Simulation summary

Al$_{4}$CuIr$_{5}$ (space group P4/mmm, no. 123) ((001) biaxial strain, ε = -1.5%) was studied in r2SCAN, where its a-axis lattice constant equals 2.942 Å, its c lattice constant equals 15.14 Å, its mass per unit volume equals 14.35 g/cm3, its average distance from each atom to its closest neighbor equals 2.543 Å, its shortest bond length from Cu to its first coordination sphere equals 2.599 Å and its first-shell Cu bond distance (max.) equals 2.965 Å. TlScK$_{2}$Br$_{6}$ (space group R3, no. 146) was studied in PET-MAD-S 1.6+D3(BJ) (machine-learned potential), where its cell volume per atom equals 35.2 Å³ per atom. Within HSE06, TiGa12 (space group Im-3) is found to have an electronic density of states near the Fermi level (within about 0.4 eV) of 0.384 states/eV per atom. SnZn$_{6}$ (space group R$\bar{3}$m, no. 166) was studied in r2SCAN, where its electronic density of states near the Fermi level (within about 0.2 eV) equals 0.278 states/eV per atom.